First-principles data

La3CuO6 in P2/m, (110) surface plane; r2SCAN+U; ionization potential 5.40 eV
ZnBe3Se4 in P63mc, temperature: 300; Boltzmann equation in r2SCAN; mean lattice thermal conductivity at 300 K by the Boltzmann equation in r2SCAN 22.45 W/(m K); lattice thermal conductivity in r2SCAN at 300 K in the worst direction 21.5 W/(m K); ratio of the best direction's lattice thermal conductivity to the worst's at 300 K by the Boltzmann equation in r2SCAN 1.13; mean width of the phonons, as a share of their frequency, at 300 K by the Boltzmann equation in r2SCAN 0.56 %; share of the lattice thermal conductivity that is tunnelling between modes at 300 K by the Boltzmann equation in r2SCAN 0.76 %